Simulation summary

Calculations on La3BiS6 (P21/m) with r²SCAN yield a crystal density of 5.27 g/cm³, a ΔE vs. competing phases of 51 meV/atom and a cohesive energy Ec of 5.12 eV per atom.
Calculations on Ba4Co3IO12 (Im-3) with r2SCAN+U yield a crystal density of 6.42 g/cm³ and a ΔE vs. competing phases of 54 meV/atom.
Calculations on monoclinic BiInS₃ (Pm) with r2SCAN+rVV10 yield a crystal density of 5.51 g/cm³, a ΔE vs. competing phases of 53 meV/atom and a cohesive energy Ec of 3.45 eV per atom.
With r2SCAN+U, we obtain for monoclinic NiTi(PO₄)₂ (P2₁/c) a crystal density of 3.69 g/cm³ and a ΔE vs. competing phases of 43 meV/atom.
Calculations on orthorhombic NaTi₂N₃ (Cmc2₁) with r²SCAN yield a crystal density of 3.31 g/cm³, a ΔE vs. competing phases of 79 meV/atom and a cohesive energy Ec of 5.56 eV per atom.
With r²SCAN, we obtain for tetragonal HfW₈Al (P4/m) a crystal density of 17.15 g/cm³, a ΔE vs. competing phases of 122 meV/atom, a cohesive energy Ec of 7.35 eV per atom and a density of states at the Fermi level of 0.49 per eV per atom.
Calculations on monoclinic LiAgF₄ (C2/c) with r2SCAN+rVV10 yield a crystal density of 4.54 g/cm³, a ΔE vs. competing phases of -48 meV/atom and a cohesive energy Ec of 3.29 eV per atom.
With r²SCAN, we obtain for orthorhombic Li₆MgO₄ (Cmcm) a crystal density of 2.17 g/cm³, a ΔE vs. competing phases of 74 meV/atom and a cohesive energy Ec of 4.14 eV per atom.
Calculations on tetragonal TlGaSe₂ (I4/mcm) with r²SCAN yield a crystal density of 6.72 g/cm³, a ΔE vs. competing phases of 11 meV/atom and a cohesive energy Ec of 3.18 eV per atom. In experiments on TlGaSe2 (I4/mcm), the density is 6.72 g/cm³ (TlSe type, high-pressure form II, directly measured density).
With r²SCAN, we obtain for Ba3SnO5 (P4/mmm) a crystal density of 6.37 g/cm³, a ΔE vs. competing phases of 10 meV/atom and a cohesive energy Ec of 5.25 eV per atom.
Calculations on monoclinic HfTa₂O₇ (C2/c) with r²SCAN yield a crystal density of 8.88 g/cm³, a ΔE vs. competing phases of 11 meV/atom and a cohesive energy Ec of 7.51 eV per atom.
Calculations on cubic Ba₄PtSe₃ (Pm3̄m) with r2SCAN+rVV10 yield a crystal density of 5.81 g/cm³, a ΔE vs. competing phases of 54 meV/atom and a cohesive energy Ec of 4.85 eV per atom.